DFT results

formula & symmetry & system & functional & remark & result \\
\hline
magnesium manganese selenide (MgMn5Se6) & No. 189 & - & SevenNet-0 (machine-learned potential) & - & heat of formation -0.49 eV per atom \\
hafnium zirconium tantalum selenide (HfZrTaSe6) & No. 156 & Te atom occupying a Se lattice site (site 2 of 6), 1-in-24 replacement & OFR2 & doubtful: it includes the strain energy of another functional's geometry & substitutional energy 0.94 eV \\
Cs2PoI6 & No. 225 & (111) slab, 6.8 Å thick film & HSE06 & - & calculated energy gap 2.87 eV \\
TaW & P-1 & neutral N interstitial, 32-atom cell & vdW-DF & - & density of states within about 0.4 eV of the Fermi energy 0.582 states/eV per atom \\
Mo-Co-Ga compound MoCoGa & No. 216 & - & PBEsol & - & V/N 14.3 Å³ per atom \\
Sb6Se2Te7 & No. 8 & - & HSEsol & - & electron band mass 0.12 m0 \\
W-Ir-Rh compound W2IrRh5 & No. 38 & - & PBEsol & - & bulk elastic modulus 332 GPa \\
Ca-Mg-Ir compound Ca2Mg3Ir & No. 194 & - & HSE06 & doubtful: it includes the strain energy of another functional's geometry & heat of formation -0.21 eV per atom \\
Zr-Ta-Ag compound ZrTaAg & No. 129 & (100) slab, 5.1 Å thick film & TASK & - & work function 3.03 eV \\
GeSi3C & No. 166 & neutral antisite Ge on the Si sublattice (site 1 of 3), 40-atom supercell, elemental reference states & HSE06 & doubtful: it includes the strain energy of another functional's geometry & formation enthalpy 0.18 eV \\
Nb-W compound NbW2 & No. 164 & - & HSE12s & - & density of states within about 0.4 eV of the Fermi energy 0.425 states/eV per atom \\
Ti3Mo2Al & P4/mmm & (101) surface, 12.1 Å film & HSE06 & - & work function 3.46 eV \\
Cd5Se4Te & I-4 & - & PET-OMat-S (machine-learned potential) & - & c44 21.28 GPa; ν (Hill average) 0.339; vL (polycrystal) 3.393 km/s; S-wave velocity of the polycrystalline material 1.674 km/s; ΘD (elastic) 177.9 K \\
Sc-Ni-Al compound ScNiAl & No. 189 & (10-10) slab, 5.9 Å thick film & MACE-MPA-0 (machine-learned potential) & - & specific surface energy 1.54 J m⁻² \\
Co-Ag-Cu compound Co2AgCu & No. 139 & Ni atom occupying a Cu lattice site, 1-in-9 replacement & PBEsol & - & substitutional energy -0.13 eV \\
tin sulfide (SnS2) & No. 141 & Si atom occupying a Sn lattice site, 1-in-8 replacement & r2SCAN & - & a-axis lattice constant 7.310 Å; unit-cell edge length c 10.32 Å; average nearest-neighbor distance at the 6-coordinate dopant site 2.357 Å; change in average atomic volume -3.035 % \\